DFT results

| Compound | System | Method | Lower bound for the imaginary frequency ν‡ at the saddle point [cm⁻¹] |
|---|---|---|---|
| hydroxylated α-cristobalite SiO₂(101) (single silanols, 4.9 OH/nm²) | reaction O-Si(NCO)3* + H2O → O-Si(NCO)2(OH)* + HNCO (co-reactant's ligand exchange; following O-H* + Si(NCO)4 → O-Si(NCO)3* + HNCO; the grafted Si is bonded to one O of the surface), 1.63 nm² surface cell | r2SCAN+rVV10 | 443 |